KIBr6 (space group No. 12), Cs substitutional on K, site fraction 1/4 | HSE06 hybrid DFT | substitution energy -0.24 eV
Ba2Mg4In3Ga (space group C222), Sn substituting for In (5-fold site), 1 in 9 | SOGGA (remark: doubtful: it includes the strain energy of another functional's geometry) | substitution energy -0.82 eV
CoAlCl6, neutral vacant Cl site in a sheet, 32-atom supercell | r2SCAN+rVV10 (remark: doubtful: the run may have ended in a false, metastable or unconverged electronic or spin state) | work function 7.03 eV
BaMnGa3 (space group No. 123), Al substitutional on Ga, site fraction 1/18 | r2SCAN meta-GGA | substitution energy 0.39 eV
NdPt5 (space group P6/mmm) | r2SCAN-L | density of states within about 0.4 eV of the Fermi level 1.128 states/eV per atom | spin polarisation near the Fermi level 45.13 % | largest spin moment on one atom 3.065 μB
RbKCu2H4 (space group No. 216) | GGA-PBEsol (remark: doubtful: the cell's symmetry or starting geometry may have kept it from a lower structure) | shear modulus (Hill average) 23.45 GPa | Young's modulus (Hill average) 59.23 GPa
Sr4YTe5(110) surface (space group No. 87), thickness t = 21.7 Å | r2SCAN meta-GGA | surface energy 0.52 J/m2
Mn5Co6Si (space group No. 71), neutral interstitial O atom, 24-site supercell, all Δμ = 0 relative to the elemental phases | r2SCAN meta-GGA | defect formation energy 0.19 eV